Calculated properties

When Rb2MgH4 [I4/mmm] is calculated with DFT-HSE06, the calculated smallest valence-to-conduction band gap at the same k-point is 4.621 eV.